DFT results

OH-terminated amorphous SiO2 (4.1 OH nm⁻²), reaction O-H* + CoCp2 → O-Co(C5H5)* + CpH (CoCp2 = bis(cyclopentadienyl)cobalt) at a full inhibitor layer of (dimethylamino)trimethylsilane (bound by SiMe3(NMe2) + H* → SiC3H9* + C2H7N; 2.8 per nm²), less one molecule per cell,, supercell area 1.45 nm², p_gas = 10 Pa | transition-state theory on optB88-vdW//r2SCAN+rVV10 (remark: not checked against measurements; one patch of a glass that a learned potential made; the slab has a lower form; with estimated vibrations) | Arrhenius activation energy referenced to the adsorbed state at 250 °C 1.45 eV | log10[k(250 °C)/s⁻¹] for the adsorbed precursor state reacting -3.1 | log10(k_rev/s⁻¹) at 250 °C 6.9 | Arrhenius activation energy of the gaseous product's desorption step, 250 °C 0.99 eV | log10[k_des(product) (s⁻¹)] at 250 °C 9.2 | log10 of the reactive sticking coefficient at 250 °C -11.4
OH-terminated amorphous Al2O3 (7.2 OH nm⁻²), reaction [C2H3O2]* + HfCl4 → Cl* + [C2H3O2]HfCl3* at a full inhibitor layer of acetic acid (bound by AcOH + OH* → C2H3O2* + H2O; 5.4 per nm²), supercell area 1.11 nm², p_gas = 10 Pa | transition-state theory on rev-vdW-DF2//r2SCAN+rVV10 (remark: not checked against measurements; one patch of a glass that a learned potential made; the reference layer relaxed to a lower form; the slab has a lower form; with estimated vibrations) | Arrhenius activation energy referenced to the adsorbed state at 250 °C 2.10 eV | log10[k(250 °C)/s⁻¹] for the adsorbed precursor state reacting -7.2 | log10(k_rev/s⁻¹) at 250 °C 12.6 | base-10 logarithm of the per-site forward rate in s⁻¹ at 250 °C, assuming no reverse reaction -8.2
Cu2O(100) with bridging OH at an areal density of 5.6/nm², standing in for copper's native oxide, reaction O-H* + butanal → O-(butanal·H)*, supercell area 1.43 nm², p_gas = 10 Pa | transition-state theory on rev-vdW-DF2//r2SCAN+rVV10 (remark: this method missed its lab check on sticking probabilities) | Arrhenius activation energy referenced to the adsorbed state at 250 °C 1.30 eV | log10[k(250 °C)/s⁻¹] for the adsorbed precursor state reacting -0.7 | log10(k_rev/s⁻¹) at 250 °C -0.4 | base-10 logarithm of the per-site forward rate in s⁻¹ at 250 °C, assuming no reverse reaction -8.1
clean (110) facet of Mo, reaction C5H13O2Si* + H2O → C5H14O2Si + OH* at a full inhibitor layer of trimethoxy(propyl)silane (bound by Si(nPr)(OMe)3 → SiC5H13O2* + CH2O* + ½ H2; 2.0 per nm²), supercell area 1.54 nm², p_gas = 10 Pa | transition-state theory on rev-vdW-DF2//r2SCAN+rVV10 (remark: r2SCAN+rVV10 missed its lab check on layers' densities and losses; the saddle may be that of another motion) | Arrhenius activation energy referenced to the adsorbed state at 250 °C 0.41 eV | log10[k(250 °C)/s⁻¹] for the adsorbed precursor state reacting 9.4 | log10 of the reactive sticking coefficient at 250 °C -3.6
clean (100)-oriented TiN surface, reaction MoO2Cl2 → MoO2Cl* + Cl* at a full inhibitor layer of thiophene (bound by thiophene → C4H3S* + ½ H2; 3.9 per nm²), less one molecule per cell,, supercell area 1.78 nm², p_gas = 10 Pa | transition-state theory on r2SCAN+rVV10 (remark: not checked against measurements; the inhibitors move aside, over an unknown barrier; with estimated vibrations) | Arrhenius activation energy referenced to the adsorbed state at 400 °C 0.86 eV | log10 of the forward prefactor in s⁻¹ at 400 °C, with the adsorbed state as the initial state 13.2 | log10[k(400 °C)/s⁻¹] for the adsorbed precursor state reacting 6.8 | log10(k_rev/s⁻¹) at 400 °C 8.7
bare W(110), reaction MoOCl4 → MoOCl3* + Cl* at a full inhibitor layer of acetic acid (bound by AcOH → C2H3O2* + ½ H2; 7.4 per nm²), less one molecule per cell,, 1.48 nm² cell, gas at 10 Pa | transition-state theory on rev-vdW-DF2//r2SCAN+rVV10 (remark: not checked against measurements; each molecule is taken to wait as the bound ion; the adsorbed precursor is ionized, so this holds only at about one per cell; the inhibitors move aside, over an unknown barrier; the top may be a constrained point on the way into the layer; with estimated vibrations) | Arrhenius activation energy referenced to the adsorbed state at 400 °C 1.64 eV | log10[k(400 °C)/s⁻¹] for the adsorbed precursor state reacting -0.5 | base-10 logarithm of the per-site forward rate in s⁻¹ at 400 °C, assuming no reverse reaction -0.5
amorphous Si3N4 with 4.3 NH2 and 4.3 NH per 100 Å² of surface, reaction [CHO2]* + HfCl4 → Cl* + [CHO2]HfCl3 at a full inhibitor layer of HCOOH (bound by HCOOH + NH2* → CHO2* + NH3; 4.3 per nm²), less one molecule per cell,, supercell area 1.16 nm², p_gas = 10 Pa | transition-state theory on optB88-vdW//r2SCAN+rVV10 (remark: not checked against measurements; an unconfirmed saddle; its edge-sharing tetrahedra may be unusually reactive; one patch of a glass that a learned potential made; the slab has a lower form; with estimated vibrations) | Arrhenius activation energy referenced to the adsorbed state at 250 °C 1.31 eV | log10[k(250 °C)/s⁻¹] for the adsorbed precursor state reacting 0.5 | log10(k_rev/s⁻¹) at 250 °C 7.1 | log10 of the reactive sticking coefficient at 250 °C -2.7
bare Ru(0001), reaction HfCp(NMe2)3 → C11H22HfN3* + H* (by C-H scission; HfCp(NMe2)3 = (cyclopentadienyl)tris(dimethylamido)hafnium) at a full inhibitor layer of 1-hexyne (bound by BuCCH → C6H9* + ½ H2; 6.3 per nm²), 1.57 nm² cell, gas at 10 Pa | transition-state theory on r2SCAN+rVV10 (remark: not checked against measurements; from a constrained structure, not a true saddle; with estimated vibrations) | Arrhenius activation energy referenced to the adsorbed state at 250 °C 8.52 eV | log10 of the forward prefactor in s⁻¹ at 250 °C, with the adsorbed state as the initial state 8.4 | log10[k(250 °C)/s⁻¹] for the adsorbed precursor state reacting -73.7 | log10 of the reactive sticking coefficient at 250 °C -87.9
amorphous WO3 with 4.1 OH per nm² (a model of tungsten's native oxide), reaction [C4H9S]* + MoCl5 → Cl* + [C4H9S]MoCl4 at a full inhibitor layer of butanethiol (bound by BuSH + OH* → C4H9S* + H2O; 4.1 per nm²), less one molecule per cell,, 1.46 nm² cell, gas at 10 Pa | transition-state theory on rev-vdW-DF2//r2SCAN+rVV10 (remark: not checked against measurements; from a constrained structure, not a true saddle; one patch of a glass that a learned potential made; with estimated vibrations) | Arrhenius activation energy referenced to the adsorbed state at 400 °C 1.44 eV | log10[k(400 °C)/s⁻¹] for the adsorbed precursor state reacting 2.5 | log10 of the reactive sticking coefficient at 400 °C -6.5
Si(100)-p(2×2) (bare surface, buckled dimers), reaction Si2H6 → SiH2(SiH3)* + H*, supercell area 1.18 nm², p_gas = 10 Pa | transition-state theory on r2SCAN+rVV10 (remark: this method missed its lab check on sticking probabilities; a lower path may exist) | Arrhenius activation energy referenced to the adsorbed state at 250 °C 0.07 eV | log10 of the forward prefactor in s⁻¹ at 250 °C, with the adsorbed state as the initial state 11.3 | log10[k(250 °C)/s⁻¹] for the adsorbed precursor state reacting 10.7 | log10(k_rev/s⁻¹) at 250 °C -3.9 | base-10 logarithm of the per-site forward rate in s⁻¹ at 250 °C, assuming no reverse reaction 4.2
OH-terminated amorphous HfO2 (6.7 OH nm⁻²), reaction OH* + EtOH → OEt* + H2O (EtOH = ethanol), supercell area 1.19 nm², p_gas = 10 Pa | transition-state theory on r2SCAN+rVV10 (remark: this method missed its lab check on sticking probabilities; one patch of a glass that a learned potential made) | Arrhenius activation energy referenced to the adsorbed state at 250 °C 0.46 eV | log10 of the forward prefactor in s⁻¹ at 250 °C, with the adsorbed state as the initial state 13.0 | log10[k(250 °C)/s⁻¹] for the adsorbed precursor state reacting 8.6 | log10(k_rev/s⁻¹) at 250 °C 9.7 | log10 of the reactive sticking coefficient at 250 °C -0.3
amorphous MoO3 with an OH density of 4.1 nm⁻², as a model of native Mo oxide, reaction O-H* + MoO2Cl2 → O-MoO2Cl* + HCl at a full inhibitor layer of (dimethylamino)trimethylsilane (bound by SiMe3(NMe2) + H* → SiC3H9* + C2H7N; 2.7 per nm²), supercell area 1.46 nm², p_gas = 10 Pa | transition-state theory on HSE06-D3(BJ)//r2SCAN+rVV10 (remark: not checked against measurements; a surface atom is drawn up, over an unknown barrier; from a constrained structure, not a true saddle; one patch of a glass that a learned potential made; the products lie above the transition state; with estimated vibrations) | Arrhenius activation energy referenced to the adsorbed state at 400 °C 0.32 eV | log10[k(400 °C)/s⁻¹] for the adsorbed precursor state reacting 10.8 | log10 of the reactive sticking coefficient at 400 °C -4.1
monoclinic ZrO2(-111), hydroxylated (4.5 bridging OH per nm²), reaction C4H12NSi* + H2 → C4H13NSi + H* at a full inhibitor layer of bis(dimethylamino)dimethylsilane (bound by SiMe2(NMe2)2 + H* → SiC4H12N* + C2H7N; 2.3 per nm²), supercell area 1.33 nm², p_gas = 10 Pa | transition-state theory on r2SCAN+rVV10 (remark: this method missed its lab check on layers' densities and losses; a higher saddle may lie on the way) | Arrhenius activation energy referenced to the adsorbed state at 250 °C 1.83 eV | log10 of the forward prefactor in s⁻¹ at 250 °C, with the adsorbed state as the initial state 11.5 | log10[k(250 °C)/s⁻¹] for the adsorbed precursor state reacting -6.2 | log10 of the reactive sticking coefficient at 250 °C -20.3
AlN(0001) with θ(NH2) = 0.75 and θ(NH3) = 0.25 per top-layer Al atom, reaction Ru(C6H6)(chd) → Ru(C6H6)* + chd (Ru(C6H6)(chd) = (benzene)(1,3-cyclohexadiene)ruthenium), supercell area 1.00 nm², p_gas = 10 Pa | transition-state theory on rev-vdW-DF2//r2SCAN+rVV10 (remark: this method missed its lab check on sticking probabilities; a lower path may exist; a spin crossing wasn't calculated; the path was followed in a higher electronic state; the polar slab has an unscreened field) | Arrhenius activation energy referenced to the adsorbed state at 250 °C 2.79 eV | log10[k(250 °C)/s⁻¹] for the adsorbed precursor state reacting -12.4 | log10(k_rev/s⁻¹) at 250 °C 8.6 | log10 of the reactive sticking coefficient at 250 °C -25.5
clean (111) facet of Cu, reaction Ru(tmm)(CO)3 → Ru(tmm)(CO)2* + CO* (Ru(tmm)(CO)3 = tricarbonyl(trimethylenemethane)ruthenium) at a full inhibitor layer of benzotriazole (bound by benzotriazole → C6H4N3* + ½ H2; 4.7 per nm²), supercell area 1.48 nm², p_gas = 10 Pa | transition-state theory on r2SCAN+rVV10 (remark: not checked against measurements; a surface atom is drawn up, over an unknown barrier; from a constrained structure, not a true saddle; with estimated vibrations) | Arrhenius activation energy referenced to the adsorbed state at 250 °C 3.07 eV | log10 of the forward prefactor in s⁻¹ at 250 °C, with the adsorbed state as the initial state 13.0 | log10[k(250 °C)/s⁻¹] for the adsorbed precursor state reacting -16.6 | log10 of the reactive sticking coefficient at 250 °C -30.8